[DFT-r2SCAN] tetragonal PbTiO3, palladium-for-titanium substitution (PdTi) (remark: the spin is unsure): unpaired electrons (charge 0) = 0.0, unpaired electrons (charge -1) = 1, unpaired electrons (charge -2) = 0.0, unpaired electrons (charge -4) = 0.0, local moment on the Pd atom (charge -1, in its PAW sphere) = 0.55 μB
[r2SCAN+rVV10] ordered GeSe0.25S0.75 in P-1, triclinic, arsenic-for-selenium substitution (AsSe), chemically ordered alloy: unpaired electrons (charge 0) = 1, unpaired electrons (charge -1) = 0.0, local moment on the As atom (charge 0, in its PAW sphere) = 0.17 μB
[r2SCAN+rVV10] ordered AlSb0.5As0.5 in P-4m2, tetragonal, palladium interstitial (Pd_{i}), chemically ordered alloy (remark: the spin is unsure; a lower state may be missing): unpaired electrons (charge +1) = 1, unpaired electrons (charge 0) = 0.0, local moment on the Pd atom (charge +1, in its PAW sphere) = 0.27 μB
[r2SCAN+rVV10] zinc-blende InSb in F-43m, cubic, niobium-for-indium substitution (NbIn) (remark: the spin is unsure; a lower state may be missing): unpaired electrons (charge +1) = 1, local moment on the Nb atom (charge +1, in its PAW sphere) = 0.83 μB
[DFT-r2SCAN] ferroelectric LiNbO3 in R3c, rhombohedral, vanadium-for-lithium substitution: unpaired electrons (charge +4) = 0.0, unpaired electrons (charge +3) = 1, unpaired electrons (charge +2) = 2, unpaired electrons (charge +1) = 3, unpaired electrons (charge 0) = 2
[DFT-r2SCAN] ordered In0.25Al0.75P in P-43m, cubic, antimony-for-indium substitution (SbIn), chemically ordered alloy: unpaired electrons (charge +2) = 0.0, unpaired electrons (charge +1) = 1, unpaired electrons (charge 0) = 0.0, unpaired electrons (charge -1) = 1, local moment on the Sb atom (charge +1, in its PAW sphere) = 0.09 μB, local moment on the Sb atom (charge -1, in its PAW sphere) = 0.18 μB
[DFT-r2SCAN] ordered In0.25Al0.75As in P-43m, cubic, magnesium-for-aluminum substitution (MgAl), chemically ordered alloy: unpaired electrons (charge 0) = 1, unpaired electrons (charge -1) = 0.0, local moment on the Mg atom (charge 0, in its PAW sphere) = 0.01 μB
[DFT-r2SCAN] HfSiO4 in I41/amd, tetragonal, tantalum interstitial (Ta_{i}) (remark: the spin is unsure; a lower state may be missing): unpaired electrons (charge -3) = 0.0, unpaired electrons (charge -4) = 1, unpaired electrons (charge -5) = 0.0
[DFT-r2SCAN] ordered inverse spinel Zn2SnO4 in P4122, tetragonal, barium-for-tin substitution (BaSn): unpaired electrons (charge +3) = 1, unpaired electrons (charge +1) = 1, unpaired electrons (charge -1) = 1, unpaired electrons (charge -2) = 0.0, local moment on the Ba atom (charge +3, in its PAW sphere) = 0.01 μB, local moment on the Ba atom (charge +1, in its PAW sphere) = 0.00 μB
[DFT-r2SCAN] ceria (CeO2), rhenium-for-cerium substitution (ReCe) (remark: the spin is unsure): unpaired electrons (charge +3) = 0.0, unpaired electrons (charge +2) = 1, unpaired electrons (charge +1) = 2
[DFT-r2SCAN] cubic SrTiO3 in Pm-3m, Au on Ti's site (remark: the spin is unsure): unpaired electrons (charge +1) = 0.0, unpaired electrons (charge 0) = 1, unpaired electrons (charge -3) = 0.0, local moment on the Au atom (charge 0, in its PAW sphere) = 0.40 μB
[DFT-r2SCAN] zinc-blende AlP in F-43m, I on P's site: unpaired electrons (charge +2) = 0.0, unpaired electrons (charge +1) = 1, unpaired electrons (charge 0) = 0.0, local moment on the I atom (charge +1, in its PAW sphere) = 0.00 μB
[DFT-r2SCAN] cubic BAs, manganese interstitial (Mn_{i}) (remark: a lower state may be missing): unpaired electrons (charge +2) = 5, unpaired electrons (charge +1) = 4, unpaired electrons (charge 0) = 3, unpaired electrons (charge -1) = 2, local moment on the Mn atom (charge +2, in its PAW sphere) = 3.61 μB, local moment on the Mn atom (charge +1, in its PAW sphere) = 3.07 μB